DFT results

| Formula | Case | Theory | Remark | ΔE_ads before reaction (negative if bound) [eV] | Reaction energy ΔE, separated reactants → separated products [eV] | Energy of the separated products relative to the separated reactants, at the best site found [eV] | Reaction energy from separated reactants to adsorbed products, before desorption [eV] | Desorption energy of the gas-phase product [eV] |
|---|---|---|---|---|---|---|---|---|
| Si(100)-(2×1) with NH₂-Si-Si-H dimers, all oriented the same way along the row | reaction N-H* + SiH2Cl2 → N-SiH2Cl* + HCl (first ligand exchange), surface supercell of 1.18 nm² | HSE06-D3(BJ)//r2SCAN+rVV10 | not checked against measurements | -0.39 | 0.02 | -0.06 | -0.31 | 0.32 |
| α-cristobalite SiO₂(101) with single silanols (one OH per surface Si) at 4.9 per nm² | reaction O-Mo(NtBu)2(NMe2)* + H2O → O-Mo(NtBu)2(OH)* + HNMe2 (co-reactant's ligand exchange; following O-H* + Mo(NtBu)2(NMe2)2 → O-Mo(NtBu)2(NMe2)* + HNMe2; the grafted Mo is bonded to one O of the surface), surface supercell of 1.63 nm² | ωB97M-V//r2SCAN+rVV10 | not checked against measurements | -0.66 | 0.02 | -0.05 | -0.83 | 0.85 |